Computed values

DFT (r2SCAN) run on ScMn2SiC (space group Cmcm) finished: formation energy = -0.45 eV per atom
DFT (r2SCAN) run on NaGd₂CuS₄ (space group #63) finished: formation energy = -1.83 eV per atom
DFT (r2SCAN) run on Na8CmO6 (space group P-1) finished: formation energy = -1.73 eV per atom
r²SCAN+rVV10 run on RbSrInTe₃ (space group #63) finished: formation energy = -1.23 eV per atom